Computed values

Crystal, Symmetry, Theory, Remark, Mixing enthalpy with respect to R-3 GaInO3 and R-3 GaScO3 [meV/atom]
Ga2ScInO6, R3, r²SCAN0, doubtful: it includes the strain energy of another functional's geometry, 2.067